Computed values

H_O (one H on an O site) in amorphous InGaZnO₄, charge state -1, H bonded to Ga (1.65 Å) and In (2.09 Å), closest O 2.52 Å away from H by DFT (r2SCAN) (remark: a learned potential made the glass; this method's wavenumbers just missed their lab check) -> largest harmonic wavenumber of the hydrogen vibrations 1625 1/cm, H Bader charge -0.49 e
hydroxylated (0001) surface of α-Al₂O₃ (15.3 bridging OH per nm²) after OH-to-Cl exchange of 15.3 per nm², 1.37 nm² slab cell by r2SCAN+rVV10 (remark: a rebuilt layer, which a real surface needn't reach) -> change in vacuum level on surface modification, aligned to the potential in the slab interior 2.56 eV
isomerization of the cyclic adsorbate cyclo[CH(O)CHCHCHCHCH]* to ring-opened CHCHCHCHCHCHO* on Rh(111) by optB88-vdW//rev-vdW-DF2 (remark: the same calculation in rev-vdW-DF2 missed its lab check) -> energy barrier for the surface reaction from the adsorbed initial state 0.91 eV
the gas-phase dissociative electron attachment e⁻ + HfCp2F → HfCpF + Cp⁻ by r2SCAN-D4//ωB97X-D3(BJ) (remark: not checked against measurements) -> thermodynamic threshold energy at 0 K 2.77 eV
(2×2)-O_fcc/Ir(111) at θ_O = 0.25, F atom (bonded to Ir of the surface; accepting an H bond from O) of reacted HF (split into F (on Ir) and H (on O)), adsorbate coverage of 0.98 per nm² by r2SCAN ΔSCF on r2SCAN+rVV10 geometries (remark: not checked against measurements; other products may be lower) -> F 1s core-electron binding energy shift (ΔCEBE) relative to F bound to H in an isolated HF molecule once the adsorbate-free substrate's work function is added -6.18 eV, F 1s binding-energy shift excluding final-state relaxation, relative to F bound to H in gaseous HF and aligned to the vacuum level by adding the adsorbate-free work function -0.61 eV, final-state component ΔE_final of the F 1s shift from F bonded to H in HF gas, after addition of the work function of the surface without adsorbate -5.57 eV
Ti-alloyed polar Pca2₁ ZrO₂ with Ti on 6.25% of cation sites, biaxially strained (+3%) (111) film, single Zr₃₀Ti₂O₆₄ SQS, coherent polarization reversal by exchange of the polar and nonpolar spacer layers by HSE06 on r2SCAN+rVV10 geometries (remark: the polar phase is strongly distorted; another path to the same state is lower) -> calculated VBM–CBM gap (at the transition state) 5.14 eV
amorphous In-Ga-Zn-O (In:Ga:Zn = 2:1:1), In atom (bonded to 6 O; 2.89 Å from the defect) at interstitial H (charge -1; as a hydroxyl; nearest metals In at 2.8 Å, In at 2.8 Å, In at 2.9 Å, In at 3.0 Å and In at 3.1 Å) by DFT (r2SCAN) (remark: such values missed their lab check, which had only other elements; a learned potential made the glass; it may ionize in a larger cell; metals trap two of the electrons, and in HSE06 such forms are almost never as stable as charge +1; includes a lasting rearrangement of the glass) -> ¹¹⁵In nuclear quadrupole coupling constant (C_Q) 89 MHz, electric field gradient asymmetry parameter 0.37
short-circuited W(110)/Pca2_1-Hf₀.₅Zr₀.₅O₂(001)/W(110) heterostructure, 8 cation layers, chemically ordered alloy, +1% biaxial epitaxial strain, body-centered cubic W strained into lattice match with the film, sharp-interface monodomain model, P relative to Fm-3m fluorite by PBEsol with a finer k-mesh on r2SCAN+rVV10 geometries (remark: the same calculation in HSE06 missed its lab check) -> Φn (P pointing away from the interface) 1.35 eV, conduction-band offset from the electrode Fermi level (P toward the interface) 1.62 eV, p-type SBH (polarization away from the interface) 2.68 eV, Schottky barrier for holes ΦBp (P toward the contact) 2.40 eV
CH3C(CH2)CH3 adsorbed on Si-terminated TaSi2(10-12) by r2SCAN+rVV10//rev-vdW-DF2 (remark: the same calculation in rev-vdW-DF2 missed its lab check on binding energies) -> adsorption Gibbs free energy ΔG_ads(T, p) at T = 200 °C and p = 10 Pa, harmonic approximation 0.24 eV, adsorption Gibbs free energy ΔG_ads(T, p) at T = 300 °C and p = 10 Pa, harmonic approximation 0.52 eV, adsorption Gibbs free energy ΔG_ads(T, p) at T = 400 °C and p = 10 Pa, harmonic approximation 0.80 eV
CCHCHCHC adsorbed on Sc/Si-terminated ScSi(010) (axes c < a < b) by optB88-vdW//rev-vdW-DF2 (remark: the same calculation in rev-vdW-DF2 missed its lab check) -> formation energy referenced to gas-phase CH₄ and H₂ 5.67 eV
freestanding (111)-oriented nonpolar Pbcn HfO₂ thin film with a thickness of 5 cation layers, indexed with a = 4.9 Å, b = 5.7 Å, c = 5.2 Å, clean slab biaxially strained by -3% by r2SCAN on r2SCAN+rVV10 geometries (remark: not checked against measurements; the film left that phase as it relaxed, and what it became depends on the search) -> (E_slab − N·E_bulk)/(2A), with E_bulk at the same strain as the slab 1.212 J m-2, energy above the unstrained bulk P21/c phase 514.5 meV per cation, absolute vacuum-level difference between the two surfaces 0.00 eV
hydroxylated α-cristobalite SiO₂(101) (single silanols, 4.9 OH/nm²), band of the Si-O stretch of O bonded to Hf and Si (mixed with the Hf-O stretch of O bonded to Hf and Si; one mode per cell) at the reacting site before the step O-HfCl3* + H2O → O-HfCl2(OH)* + HCl (earlier: HfCl4 binds at O-H and loses Cl as HCl), 1.6 nm² per periodic cell by r2SCAN+rVV10 (remark: such values missed their lab check in r2SCAN+rVV10) -> harm. freq. 1029 1/cm, harmonic wavenumber after deuteration (H → D) 1031 1/cm
[Ga(C₂HO₄)(H₂O)₅]²⁺ dissolved in water, octahedral, singlet, ligand bound by 1 carboxyl O, protonated at carboxyl O; ligand, in any protonation state: oxalate by B3LYP-D4/C-PCM with no outer waters -> maximum harmonic vibrational wavenumber 3788 1/cm
tetragonal (P42/nmc) Hf₀.₅Zr₀.₅O₂:Ga with Ga at a cation-site fraction of 6.25% and compensating V_O at an O-site fraction of 1.56%, lattice-matched to the polar phase's (111) plane under +2% biaxial strain, own minimum-energy orientation, cation disorder from a single Hf₁₅Zr₁₅Ga₂O₆₃ SQS by DFT (PBEsol) (remark: not checked against measurements; the tetragonal cell is distorted, and is tetragonal only on average) -> mean high-frequency relative permittivity 5.23
amorphous TiN with one Ti atom replaced by W, arithmetic mean over sites by PBEsol on r2SCAN geometries (remark: not checked against measurements; a learned potential made the glass; the electronic state varies in some hops; sites were chosen for an easy hop of the host's atom) -> energy barrier for hopping into an adjacent Ti vacancy 2.17 eV, relative activation energy for vacancy hopping vs Ti (barrier difference less binding) 0.61 eV
Cl substituting for Ti at the metastable form of the coincidence interface of C54 TiSi2(001) with N-terminated TiN(111), substituting on the most compressed Ti site, one solute atom per 1.38 nm², matched at 7:19 surface cells, rotated by 4.2°, TiN strained by -3.1% and -3.6%, with a the shortest axis and c the longest by DFT (r2SCAN) (remark: not checked against measurements; an idealized interface, with no sites tried inside the TiN; the clean interface may be only metastable; the solute relaxes over 1 Å off that site) -> segregation energy E_seg (zero: solute substituting in bulk TiSi₂, negative: bound) -1.91 eV